Calculated properties

| Compound | Space group | Case | Functional | Computed Eg [eV] | expt. |
|---|---|---|---|---|---|
| AgBi3O6 | P2/m | - | DSH | 2.04 | - |
| R-Nb2O5 | C2/m, no. 12 | -2% uniaxial strain along [001] | SG4 | 2.08 | unstrained Nb2O5 (phase not stated): band gap = 3.4 eV (approximate) |
| Sr2ZnSbBi | Pmmn, no. 59 | - | HSE | 0.28 | - |
| Mg2CdZn3S6 | P3m1, no. 156 | - | HSE | 3.10 | - |
| Ti2Zr2GeSi | P4mm | - | HISS | 0.00 | - |
| LaPd4Zn | Cmmm, no. 65 | -3% biaxial strain in the (100) plane | HISS | 0.00 | - |
| HfZrAg | I4mm, no. 107 | - | GGA-PBEsol | 0.00 | - |
| ZnHgS2 | P3m1, no. 156 | - | r²SCAN | 0.64 | - |
| RbAgTe | P63/mmc, no. 194 | on the lattice of CsAgTe | r2SCANh | 1.15 | - |
| NaScSe2 | R-3m, no. 166 | - | GGA-PBEsol | 1.15 | - |
| Bi2TaNbO8 | C2, no. 5 | - | DSH+SOC | 4.01 | - |
| AsNS2F6 | C2/m, no. 12 | - | HISS | 3.63 | - |
| NaCO3 | R-3c | - | HSE | 0.00 | - |
| ScSb2Se2S2Br | C2/m | - | HSE | 1.90 | - |
| NaVOCl4 | C2, no. 5 | on the lattice of NaTaOCl4 | HSE06+D3(BJ) | 2.48 | - |
| InAlSe2Te | Cm, no. 8 | - | rVV10 | 0.00 | - |